Calculations on the band of the Hf-Cl stretch of Cl bonded to Hf (mixed with the Hf-O stretch of OH bonded to Hf and Sn; one mode per cell) at the reacting site after the step Sn-O-H* + HfCl4 → Sn-O-HfCl3* + HCl (earlier: SnCl4 binds at O-H and loses Cl as HCl, then H2O replaces the grafted group's Cl with OH, releasing HCl (three times)) on α-cristobalite SiO2(101) with 4.9 single silanols per nm² (1.6 nm² cell) with PBEsol (remark: not checked against measurements; the product may have lower forms; less sure, as it couples to atoms that were held; rough, from few k-points) yield an I_IR per cell (in-plane, x + y) of 0.4 km/mol.